[HSE06] AcFBrI, neutral Ac vacancy in a sheet, 36-atom cell: computed largest eigenvalue gap in the neighborhood of the Fermi level = 2.240 eV, computed ε(lowest unoccupied) − ε(highest occupied) = 1.505 eV, net spin magnetic moment per cell = 1 Bohr magnetons, largest local spin magnetic moment μ_spin = 0.466 Bohr magnetons
[PET-OMAD-S (machine-learned potential)] SrZn2GeSi (I4mm, No. 107) (remark: without LO-TO splitting): highest phonon wavenumber at q = 0 (without LO–TO splitting) = 331 cm⁻¹